Simulation summary

Se_Si–N_Si in c-Si (charge 0, spin 1/2, about C3v symmetry, nucleus: Se with 3 Si at 2.42 to 2.43 Å, part of the defect, 2.42 Å from the atom with the most spin) was studied in DD-PBE0 on HSE06 geometries (remark: the cell is far too small for this state; sensitive to the k-mesh; the isotropic part lacks core polarization), where its A_iso(⁷⁷Se) equals 657 MHz and its anisotropic ⁷⁷Se hyperfine coupling constant b (A∥ = a + 2b) equals 7.13 MHz.